[r²SCAN] BaSrMgP2 in #36: refractive index for polarisation parallel to the a-axis = 2.689, refractive index nb (E ∥ b) = 2.670, index of refraction for c-polarized light = 2.699
[r²SCAN] ZnAlAsSe in #160: refractive index n⊥ for polarisation normal to c = 2.694, index of refraction for c-polarized light = 2.717
[r²SCAN] SrGeS2 in Pm: n for E ∥ (θ = 15° from z, φ = 0° from x) = 2.528, n for E ∥ (θ = 75° from z, φ = 180° from x) = 2.698, refractive index nb (E ∥ b) = 3.177
[r²SCAN] P2TeSe6 in R3: refractive index n⊥ for polarisation normal to c = 3.448, index of refraction for c-polarized light = 2.662
[r²SCAN] MgZnO2 in P3m1: refractive index n⊥ for polarisation normal to c = 1.856, index of refraction for c-polarized light = 1.848
[r²SCAN] HgBeS2 in #8: n for E ∥ (θ = 84° from z, φ = 0° from x) = 2.526, refractive index nb (E ∥ b) = 2.546, n for E ∥ (θ = 6° from z, φ = 180° from x) = 2.701
[r²SCAN] AuPS2 in #6: n for E ∥ (θ = 3° from z, φ = 180° from x) = 2.410, n for E ∥ (θ = 87° from z, φ = 0° from x) = 2.751, refractive index nb (E ∥ b) = 2.841
[r2SCAN and r2SCAN+rVV10] Bi2O2(TeO3) in Aem2: refractive index for polarisation parallel to the a-axis = 2.240, refractive index nb (E ∥ b) = 2.266, index of refraction for c-polarized light = 2.305; vs experimental value: refractive index 2.46 (smirnite, at 589 nm, greatest principal value), refractive index 2.35 (smirnite, at 589 nm, least principal value)
[r²SCAN] Sn(PF6)F in #1: n for E ∥ (θ = 49° from z, φ = 72° from x) = 1.575, n for E ∥ (θ = 61° from z, φ = −47° from x) = 1.583, n for E ∥ (θ = 55° from z, φ = −160° from x) = 1.592
[r2SCAN and r2SCAN+rVV10] Sr3SnS4 in #25: refractive index for polarisation parallel to the a-axis = 2.743, refractive index nb (E ∥ b) = 2.353, index of refraction for c-polarized light = 2.634
[r²SCAN] Cu2ZnSiSe3S in #8: n for E ∥ (θ = 84° from z, φ = 180° from x) = 2.754, refractive index nb (E ∥ b) = 2.804, n for E ∥ (θ = 6° from z, φ = 0° from x) = 2.872
[r2SCAN and r2SCAN+rVV10] CaB2N2H10 in #5: n for E ∥ (θ = 5° from z, φ = 180° from x) = 1.653, refractive index nb (E ∥ b) = 1.680, n for E ∥ (θ = 85° from z, φ = 0° from x) = 1.696
[r²SCAN] ordered In0.5Ga0.5N in #122: refractive index n⊥ for polarisation normal to c = 2.647, index of refraction for c-polarized light = 2.634
[r2SCAN and r2SCAN+rVV10] SrAs in #189: refractive index n⊥ for polarisation normal to c = 2.454, index of refraction for c-polarized light = 3.168
[r²SCAN] Ba3SrSi8O8N8 in P1: n for E ∥ (θ = 6° from z, φ = 68° from x) = 1.822, n for E ∥ (θ = 84° from z, φ = −94° from x) = 1.859, n for E ∥ (θ = 88° from z, φ = 175° from x) = 1.880
[r²SCAN] PbZrO3 in #32: refractive index for polarisation parallel to the a-axis = 2.318, refractive index nb (E ∥ b) = 2.355, index of refraction for c-polarized light = 2.328; vs experimental value: PbZrO3 (Pbam): refractive index 2.18 (at 589 nm, middle principal value), refractive index 2.2 (at 589 nm, greatest principal value)
[r2SCAN and r2SCAN+U] Ca2W3O8 in #8: n for E ∥ (θ = 73° from z, φ = 0° from x) = 1.953, n for E ∥ (θ = 17° from z, φ = 180° from x) = 2.522, refractive index nb (E ∥ b) = 2.634
[r²SCAN] wurtzite LaN in P63mc: refractive index n⊥ for polarisation normal to c = 2.569, index of refraction for c-polarized light = 2.538
[r2SCAN and r2SCAN+rVV10] Ba4SnS5 in I4: refractive index n⊥ for polarisation normal to c = 2.317, index of refraction for c-polarized light = 2.266
[r²SCAN] Ag2HfF6 in P-62m: refractive index n⊥ for polarisation normal to c = 1.727, index of refraction for c-polarized light = 1.737
[r²SCAN] ordered SnSe0.5S1.5 in #8: n for E ∥ (θ = 62° from z, φ = 0° from x) = 2.380, index of refraction for c-polarized light = 2.837, refractive index nb (E ∥ b) = 2.846
[r²SCAN] CaInAlF6 in P312: refractive index n⊥ for polarisation normal to c = 1.524, index of refraction for c-polarized light = 1.513
[r²SCAN] Sr10O(PO4)6 in #143: refractive index n⊥ for polarisation normal to c = 1.666, index of refraction for c-polarized light = 1.667
[r²SCAN] low-temperature GeS2 in #43: refractive index for polarisation parallel to the a-axis = 2.235, refractive index nb (E ∥ b) = 2.278, index of refraction for c-polarized light = 2.081; vs experimental value: refractive index 2.3 (orthorhombic, single crystal, greatest principal value, yellow light), refractive index 2.25 (orthorhombic, single crystal, least principal value, yellow light)